DFT results

r2SCAN+rVV10 shifted to the HSE06 gap run on K2Na2HgAs2 (R-3m) finished: calculated absorption threshold measured from the band-gap energy = 0.48 eV, threshold energy for direct absorption of 10 per micrometer = 2.58 eV, coefficient of direct absorption for 589 nm light = 2.9 per μm, ideal solar cell efficiency η (thickness L = 0.5 μm, direct absorption) = 19.9 %
DFT (r2SCAN) run on Au2AgIn (I4/mmm) finished: Drude plasma frequency = 8.73 eV, √⟨v_F²⟩ = 14.2 ×10⁵ m/s, electrical resistivity times electron MFP = 9.20 ×10⁻¹⁶ Ω m², smallest principal plasma frequency = 8.58 eV, largest principal plasma frequency = 9.03 eV, figure of merit ρλ along the optimal transport axis = 8.63 ×10⁻¹⁶ Ω m²